Computed values

compound & symmetry & case & theory & result \\
\hline
TiPt5Au3 & Imm2, orthorhombic & - & DFT-HSE06 & average DOS within approximately ±0.4 eV of the Fermi level 0.403 states/eV per atom; mixing enthalpy with respect to I4/mmm TiPt8 and I4/mmm TiAu8 -2.871 meV atom⁻¹ \\
Ta2RuAl3 & P63/mmc, hexagonal & neutral Ru monovacancy, supercell size: 36 atoms & DFT-HSE06 & average DOS within approximately ±0.4 eV of the Fermi level 0.496 states/eV per atom \\